DFT results

r2SCAN+rVV10 run on ordered GeTe0.5Se0.5 (space group R3m) finished: density of states effective mass for electrons = 0.87 m_0, N_c at 300 K = 2e+19 cm⁻³, spacing of the two lowest CBs = 1.38 eV, effective mass of holes = 0.39 m_0, valence-band density-of-states effective mass = 1.5 m_0, N_v at 300 K = 4.8e+19 cm⁻³
r2SCAN+rVV10 run on MnSb4Se7 (space group C2/m) finished: density of states effective mass for electrons = 0.19 m_0, N_c at 300 K = 2.1e+18 cm⁻³, energy separation to the next conduction band of the same spin = 0.30 eV, effective mass of holes = 0.77 m_0, valence-band density-of-states effective mass = 2.4 m_0, N_v at 300 K = 9.2e+19 cm⁻³
r2SCAN+rVV10 run on C8H16Cu4I4S4 (space group P4/n) finished: density of states effective mass for electrons = 0.74 m_0, N_c at 300 K = 1.6e+19 cm⁻³, spacing of the two lowest CBs = 0.81 eV, effective mass of holes = 2.8 m_0, valence-band density-of-states effective mass = 4.2 m_0, N_v at 300 K = 2.2e+20 cm⁻³
DFT-r2SCAN run on B5NaO9Pb (space group P2_1/c) finished: density of states effective mass for electrons = 2.8 m_0, N_c at 300 K = 1.2e+20 cm⁻³, spacing of the two lowest CBs = 0.21 eV, effective mass of holes = 8.9 m_0, valence-band density-of-states effective mass = 10 m_0, N_v at 300 K = 8.1e+20 cm⁻³
DFT-r2SCAN run on Sm3WO6(BO3) (space group P63) finished: density of states effective mass for electrons = 3.2 m_0, N_c at 300 K = 1.4e+20 cm⁻³, spacing of the two lowest CBs = 0.17 eV, effective mass of holes = 4.1 m_0, valence-band density-of-states effective mass = 8.0 m_0, N_v at 300 K = 5.7e+20 cm⁻³
r2SCAN+U run on CeO4ScSr (space group Cmc2_1) finished: density of states effective mass for electrons = 14 m_0, N_c at 300 K = 1.3e+21 cm⁻³, energy separation to the next conduction band of the same spin = 0.02 eV, energy offset to the CBM of the other spin channel = 0.46 eV, valence-band density-of-states effective mass = 18 m_0, N_v at 300 K = 1.9e+21 cm⁻³
r2SCAN+rVV10 run on Rb4HgAs2 (space group R-3m) finished: density of states effective mass for electrons = 0.28 m_0, N_c at 300 K = 3.7e+18 cm⁻³, spacing of the two lowest CBs = 1.59 eV, effective mass of holes = 2.7 m_0, valence-band density-of-states effective mass = 5.9 m_0, N_v at 300 K = 3.6e+20 cm⁻³
DFT-r2SCAN run on BiNaO6Si2 (space group C2/c) finished: density of states effective mass for electrons = 1.1 m_0, N_c at 300 K = 2.8e+19 cm⁻³, spacing of the two lowest CBs = 0.55 eV, effective mass of holes = 4.5 m_0, valence-band density-of-states effective mass = 4.3 m_0, N_v at 300 K = 2.2e+20 cm⁻³
DFT-r2SCAN run on AlBCu2S4 (space group I-4) finished: density of states effective mass for electrons = 0.49 m_0, N_c at 300 K = 8.7e+18 cm⁻³, spacing of the two lowest CBs = 0.70 eV, effective mass of holes = 1.5 m_0, valence-band density-of-states effective mass = 1.7 m_0, N_v at 300 K = 5.8e+19 cm⁻³
r2SCAN+rVV10 run on CaMgSe2 (space group Cmcm) finished: density of states effective mass for electrons = 0.69 m_0, N_c at 300 K = 1.4e+19 cm⁻³, spacing of the two lowest CBs = 0.01 eV, effective mass of holes = 0.63 m_0, valence-band density-of-states effective mass = 0.82 m_0, N_v at 300 K = 1.9e+19 cm⁻³
r2SCAN+rVV10 run on C14H8Br2 (space group C2/c) finished: density of states effective mass for electrons = 5.6 m_0, N_c at 300 K = 3.3e+20 cm⁻³, spacing of the two lowest CBs = 0.08 eV, effective mass of holes = 3.3 m_0, valence-band density-of-states effective mass = 4.2 m_0, N_v at 300 K = 2.2e+20 cm⁻³
DFT-r2SCAN run on C6Cd2N6Ru (space group P-31m) finished: density of states effective mass for electrons = 0.81 m_0, N_c at 300 K = 1.8e+19 cm⁻³, spacing of the two lowest CBs = 1.65 eV, effective mass of holes = 1.8 m_0, valence-band density-of-states effective mass = 3.8 m_0, N_v at 300 K = 1.9e+20 cm⁻³